First-principles data

At the RPBE level, Pd3PtSe4 [P4_2/m, no. 84] shows a H adsorption energy minus OOH adsorption energy (RPBE) of -4.03 eV.